Within r2SCAN, La2Au6Al3 (R-3c) is found to have a field gradient Vzz (La) of 6.69 ×10²¹ V/m², a field gradient's asymmetry (La) of 0.00, a quadrupole coupling size (La) of 33.3 MHz, a highest NQR line (La) of 7.14 MHz, a field gradient Vzz (Al) of -1.17 ×10²¹ V/m² and a field gradient's asymmetry (Al) of 0.50.

Within r²SCAN+rVV10, LuTeAt (Pmmn, orthorhombic) is found to have a hole density of states mass of 0.64 m_e, an effective density of valence states at 300 K of 1.3e+19 per cm³ and a distance to the next valence band of 0.09 eV.

Within r2SCAN, Cs2NaNbF6 (Fm-3m, cubic) is found to have an electron density of states mass of 11 m_e, an effective density of conduction states at 300 K of 9e+20 per cm³, a distance to the next conduction band of its spin of 0.93 eV, a hole density of states mass of 47 m_e, an effective density of valence states at 300 K of 8.1e+21 per cm³ and a distance to the next valence band of its spin of 0.00 eV.

Ag2As2O7 (C2/c) was studied in r2SCAN, where its electrons per atom (filled shells, Ag 4d) equals 9.4, its band centre from the valence band top (filled shells, Ag 4d) equals -2.78 eV, its electrons per atom (filled shells, As 4s) equals 0.5, its band centre from the valence band top (filled shells, As 4s) equals -9.52 eV, its electrons per atom (filled shells, As 4p) equals 1.2 and its band centre from the valence band top (filled shells, As 4p) equals -5.50 eV.